Calculated properties

According to DD-RSH-CAM, Moᵢ in alpha-gallium sesquioxide in #167 (remark: the guest may have taken a host atom's site; this charge state isn't settled) has a distance from the Mo atom to its nearest neighbour, O (charge +6) of 1.74 Å, a distance from the Mo atom to its nearest neighbour, O (charge +5) of 1.78 Å, a distance from the Mo atom to its nearest neighbour, O (charge +4) of 1.89 Å and a distance from the Mo atom to its nearest neighbour, O (charge +3) of 2.05 Å.
According to r2SCAN, Mo_Al in YAG (yttrium aluminium garnet) (on the 16a site with 6 O neighbours at a mean 1.92 Å) has a distance from the Mo atom to its nearest neighbour, O (charge +3) of 1.91 Å, a displacement of the Mo atom from the lattice site (charge +3) of 0.00 Å, a distance from the Mo atom to its nearest neighbour, O (charge +2) of 1.95 Å, a displacement of the Mo atom from the lattice site (charge +2) of 0.00 Å, a distance from the Mo atom to its nearest neighbour, O (charge +1) of 2.00 Å and a displacement of the Mo atom from the lattice site (charge +1) of 0.00 Å.